Formula & System & Theory & Remark & Result \\
\hline
gas-phase dissociative ionization e⁻ + BH(NMe2)2 → B(NMe2)2⁺ + H + 2 e⁻ & - & ωB97M-V//ωB97X-D3(BJ) & not checked against measurements & thermodynamic energy threshold E_thr at 0 K 9.38 eV \\
free-standing (111) slab of polar orthorhombic (Pca21) HfO2 with 5 cation layers & polar axis [001], F-substituted surfaces, 1 O per 45 Å² on each face exchanged for 2 F apiece & PBEsol on r2SCAN+rVV10 geometries & not checked against measurements & relative energy of the parent bulk polymorph, referenced to bulk monoclinic P21/c 60.0 meV per cation; vacuum level step across the film (positive-polarization side minus negative-polarization side) -2.14 eV \\
rutile-structured TiO2 & (111) layer, -0.5% equibiaxial strain, C2/m monodomain, rutile aristotype axes a ≤ b, constant-strain conditions at 0 K & PBEsol & the same calculation in r2SCAN+rVV10 missed its lab check; its symmetry isn't settled; undoped rutile TiO2 comes out much too soft & out-of-plane dielectric constant between fields of ±1 MV/cm 324; P_ind normal to the film (E = 1 MV/cm) 28.58 μC/cm2; capacitive energy density at 1 MV/cm (E ⊥ film plane) 9.90 J/cm³ \\
OH-terminated amorphous Ta2O5 (4.7 OH nm⁻²) & MoO2Cl2 adsorbed on a full inhibitor layer of (dimethylamino)trimethylsilane (bound by SiMe3(NMe2) + H* → SiC3H9* + C2H7N; 3.9 per nm²), surface cell area 1.27 nm², p = 10 Pa & transition-state theory on optB88-vdW//r2SCAN+rVV10 & not checked against measurements; one patch of a glass that a learned potential made; the slab has a lower form; with estimated vibrations & log10 of the fractional coverage of physisorbed or chemisorbed intact molecules in equilibrium with the gas at 400 °C, not counting reactions -9.4 \\
gas-phase reaction GaMe2(NHMe) → GaHMe2 + HN=CH2 & - & PBE0-D3(BJ) & not checked against measurements & heat of reaction at 298 K (ΔH, negative if exothermic) 167.2 kJ/mol; ΔS of reaction at T = 298 K and p = 1 bar 156 J/(mol K) \\
electron-attachment-induced cleavage of vapor-phase GaCl(PH3) into neutral Ga(PH3) and the atomic chlorine anion & - & CCSD(T)//ωB97X-D3(BJ) & not checked against measurements & thermodynamic energy threshold E_thr at 0 K 1.14 eV \\
amorphous In-Ga oxide (In:Ga = 2:1) & O atom (bonded to 4 In at 2.09 to 2.28 Å), defect-free, quenched sample 1 & HSE06 on r2SCAN geometries & such values missed their lab check; a learned potential made the glass & ¹⁷O quadrupolar coupling constant C_Q 2.15 MHz \\
SiH4 on α-cristobalite SiO2(101) with 4.9 F/nm² & associative (non-dissociative) adsorption at 0.61 nm⁻² & r2SCAN+rVV10 & - & minimum non-bonding separation of adsorbate Si from surface F 3.31 Å; largest change in Si–H bond distance upon adsorption 0.004 Å \\